crystal & system & functional & remark & result \\
\hline
hydroxylated monoclinic HfO2(-111), with 2.3 terminal OH and 2.3 bridging OH per nm² & surface Hf atom (bonded to 6 O, and to I of the adsorbate; 1.6 Å below the adsorbate-free surface's top heavy atom; one of 3 alike) beside intact adsorbed HfI4, coverage 0.76 per nm² & r2SCAN+rVV10 & at best metastable, as a reacted form is lower; a bond of the surface opens & shortest Hf–O bond length 2.02 angstrom; longest Hf–O bond 2.22 angstrom; Hf–I bond length to the adsorbate 3.41 angstrom \\
dried amorphous SiO₂ surface with strained, exposed Si and a free OH density of 1.4 nm⁻² & Hf atom (in C3H9HfO3; bonded to 3 O, and to 3 O of the surface) of reacted Hf(OMe)4 (split into C3H9HfO3 (on O and Si) and CH3O (on Si)), coverage 0.69 per nm² & r2SCAN+rVV10 & one small patch, and a learned potential made the glass; the surface is metastable, as it has a lower form; other products may be lower & shortest Hf–O bond length 1.89 angstrom; longest Hf–O bond 2.32 angstrom; minimum adsorbate–substrate bond length d(Hf–O) 1.96 angstrom; maximum Hf–O bond distance to the substrate 2.67 angstrom; height along the surface normal, measured from the adsorbate-free slab's topmost heavy atom -0.1 angstrom \\